Calculated properties

crystal, space group, system, functional, remark, result
CaGa3, Pm-3m, compare: mixture, GGA-PBEsol, -, V0 (PBEsol) 19.20 Å³/atom; energy of formation ΔEf (GGA-PBEsol) -0.335 eV atom⁻¹
Pt3Se2I2, R3m, -, GGA-PBE, -, computed minimum direct band gap 1.55 eV
CsHg2Cl5, I4/mcm, -, r2SCAN+rVV10, -, total magnetic moment per atom 0.00 μB/atom
Y2CO, R-3m, -, r²SCAN, -, density 5.57 g cm⁻³; energy relative to the most stable decomposition products 8 meV per atom; atomization energy per atom 6.62 eV atom⁻¹; density of states at the Fermi level 0.02 per eV per atom
CsCd4As3, P4/mmm, -, r²SCAN, -, density 5.96 g cm⁻³; energy relative to the most stable decomposition products -14 meV per atom; atomization energy per atom 2.06 eV atom⁻¹
NbBi4, P4/mcc, -, GGA-PBE, -, atomic volume 31.3 Å³/atom
TlCrSnS4, P2/m, -, HSE, -, computed minimum direct band gap 1.83 eV
PdPt3, Pm-3m, -, anisotropic Eliashberg theory in PBEsol, -, superconducting critical temperature Tc (anisotropic Migdal–Eliashberg) 0.6 K
Li2CaTa2O7, I4/mmm, -, r²SCAN, -, total magnetic moment per atom 0.00 μB/atom
LiPtZnSb, F-43m, -, r²SCAN, -, atomic volume 16.7 Å³/atom
CeTaN3, R3c, -, HSE, -, computed minimum direct band gap 2.10 eV
BaNi2Sb2, I4/mmm, -, r2SCAN+rVV10, -, flat-surface solar absorptance 48 %; localized surface plasmon resonance quality factor −ε1/ε2 at 633 nm 0.21; power reflection coefficient at 633 nm 50 %; visible light transmittance of a film 10 nm thick 47 %; polarised reflectance contrast ΔR at 633 nm 12 points; middle principal plasma frequency normalised by the highest 0.99
Y4PtTe3, Pm-3m, -, r2SCAN+rVV10, -, "width of the hyperbolic energy window 0.00 eV; CIE 1976 a,b chroma 30; CIE 1976 lightness (L*) 52; a* (redness/greenness) 15; color coordinate b* -25; lowest of the three principal plasma energies 3.42 eV"
Ba2H3Cl, P-3m1, -, HSE, -, computed VBM–CBM gap 3.01 eV
vacancy-ordered double perovskite Cs2HfI6, -, carriers: both, "a calculation of masses (PBEsol's bands fitted to HSE06's, with spin-orbit coupling)", -, minimum vertical separation between the two lowest conduction bands near the CBM (HSE06) 0.00 eV; average hole effective mass (HSE06) 1.13 m0; hole mass mh along the lowest-mass direction with the HSE06 hybrid functional 1.13 m0; largest principal hole effective mass (HSE06) 1.13 m0; HSE06 hole DOS mass 1.90 m0; assured hole DOS mass mdh calculated with the HSE06 hybrid functional 1.90 m0
Mo3RuP2, Pmc21, -, r²SCAN, -, formation energy per atom -0.39 eV atom⁻¹
Cs2HfS3, Cmcm, -, r2SCAN+rVV10, -, total magnetic moment per atom 0.00 μB/atom
Bi2Po2Te, R-3m, -, optB86b-vdW, -, formation energy per atom -0.14 eV atom⁻¹
PdPt4Cd4, I4/mmm, -, r²SCAN, -, total magnetic moment per atom 0.00 μB/atom
KIn2F7, Cmmm, -, r²SCAN, without LO-TO splitting, highest optical phonon frequency at Γ 546 cm^-1
Ta2NbN3S3, P-1, -, r²SCAN, -, atomic volume 18.0 Å³/atom
Li11Si6As5Te22, C2, -, r2SCAN+rVV10, -, formation energy per atom -0.45 eV atom⁻¹
K3NbWO7, Cmc21, -, r²SCAN, -, density 4.93 g cm⁻³; energy relative to the most stable decomposition products 36 meV per atom; atomization energy per atom 5.58 eV atom⁻¹
Rb7CaLu6F27, Immm, -, r²SCAN, -, density 4.51 g cm⁻³